DFT results

[r2SCAN] Gd₂LuFeO₆ (P2₁/c, no. 14): net spin moment = 0.00 μ_B/atom
[r2SCAN linear response, Monte Carlo] NiAs-type manganese monoselenide, transition: Néel: AFM transition temperature T_N from linear-response J_ij = 480 K [measured: MnSe (Fm-3m): Néel temperature 160 K]
[r2SCAN] LuPdIn (P-62m, no. 189): net spin moment = 0.00 μ_B/atom
[HSEsol] BaZnGe2Se6 (P1): net spin moment = 0.00 μ_B/atom
[r2SCAN+rVV10] CsNaSnSeS (Pnma, no. 62): density = 3.95 g cm⁻³, ΔE vs. competing phases = 34 meV per atom, cohesion energy = 3.30 eV/atom
[r2SCAN] Fe6SiP2 (P-62m): net spin moment = 1.37 μ_B/atom
[r2SCAN+U] Fe₃MoO₆ (P-1, no. 2): largest atomic magnetic moment = 3.88 Bohr magnetons, magnetic polarization J = 0.22 T, ferromagnetic stabilization energy relative to the lowest competing magnetic order = -158 meV per magnetic atom
[r2SCAN] Gd₂Au (Pnma, no. 62): largest atomic magnetic moment = 7.20 Bohr magnetons, magnetic polarization J = 0.00 T, unsigned degree of spin polarisation at E_F = 0.0 %, ferromagnetic stabilization energy relative to the lowest competing magnetic order = -27 meV per magnetic atom